Calculated properties

Within DFT-r2SCAN, the (010) surface of PtNiGeSi [P21/m] (5.4 Å film) is found to have an electronic DOS in a window of about ±0.2 eV centered on the Fermi energy of 0.528 states/eV per atom.
Within rev-vdW-DF2, an ultrathin sheet of 1T-iron dichloride [P-3m1] (3L) is found to have an electronic DOS in a window of about ±0.2 eV centered on the Fermi energy of 0.804 states/eV per atom, a spin polarisation in the vicinity of the Fermi level of -100 % and a largest local spin magnetic moment μ_spin of 3.498 μB.
Within DFT (LDA), a (101)-oriented slab of titanium diantimonide (roughly 11 angstroms thick) is found to have an electronic DOS in a window of about ±0.2 eV centered on the Fermi energy of 0.644 states/eV per atom.
The (110) facet of Ir2MgSi [Fm-3m] (film thickness 4.2 Å) was studied in optB88-vdW, where its electronic DOS in a window of about ±0.2 eV centered on the Fermi energy equals 0.732 states/eV per atom.
Within PBE+D3(BJ), an ultrathin sheet of MoTaSe2S2 [Cm] (1 layer thick) is found to have an electronic DOS in a window of about ±0.2 eV centered on the Fermi energy of 0.532 states/eV per atom.
Within DFT (LDA), the (110) facet of platinum [Fm-3m] (film thickness 5.6 Å) is found to have an electronic DOS in a window of about ±0.2 eV centered on the Fermi energy of 1.978 states/eV per atom.
Within r²SCAN+rVV10, an ultrathin sheet of MoTaSe4 [Cm] (2L) is found to have an electronic DOS in a window of about ±0.2 eV centered on the Fermi energy of 0.545 states/eV per atom.
platinum diantimonide [P-3m1] was studied in DFT-r2SCAN, where its electronic DOS in a window of about ±0.2 eV centered on the Fermi energy equals 0.552 states/eV per atom and its average band velocity magnitude at EF equals 9.057 10⁵ m/s.
AgW3 [Cmmm] was studied in DFT-PBE, where its electronic DOS in a window of about ±0.2 eV centered on the Fermi energy equals 0.603 states/eV per atom and its average band velocity magnitude at EF equals 5.439 10⁵ m/s.
PtCuAl4 [I422] was studied in DFT-PBEsol (remark: doubtful: the k-mesh, or the interpolation on it, may be too coarse), where its electronic DOS in a window of about ±0.2 eV centered on the Fermi energy equals 0.398 states/eV per atom.
Within DFT-PBE, the (110) facet of β-lithium aluminide (film thickness 9.0 Å) is found to have an electronic DOS in a window of about ±0.2 eV centered on the Fermi energy of 0.310 states/eV per atom.
An ultrathin sheet of HfSeTe [P3m1] (1 layer thick) was studied in MS2, where its electronic DOS in a window of about ±0.2 eV centered on the Fermi energy equals 0.206 states/eV per atom.
The (111) facet of fcc scandium (film thickness 5.4 Å) was studied in DFT-PBEsol, where its electronic DOS in a window of about ±0.2 eV centered on the Fermi energy equals 2.848 states/eV per atom.
Within DFT-r2SCAN, the (110) facet of Pb4InTe5 [I4/mmm] (film thickness 9.6 Å) is found to have an electronic DOS in a window of about ±0.2 eV centered on the Fermi energy of 0.200 states/eV per atom.
Within DFT-PBE, the (11-20) facet of Al4RhCo [R-3m] (film thickness 8.1 Å) is found to have an electronic DOS in a window of about ±0.2 eV centered on the Fermi energy of 0.466 states/eV per atom.
Within DFT-PBEsol, the (010) facet of TiZrC2 [Pmmn] (film thickness 4.6 Å) (remark: doubtful) is found to have an electronic DOS in a window of about ±0.2 eV centered on the Fermi energy of 0.149 states/eV per atom.